At the SevenNet-0+D3(BJ) (machine-learned potential) level, BaPbHf<sub>2</sub>O<sub>6</sub> (Imm2) (remark: without LO-TO splitting) shows a top optical phonon of 800 cm⁻¹.

According to r²SCAN+D4, AlGaS<sub>2</sub>Te (Cc) has a volume of 25.4 Å³ per atom.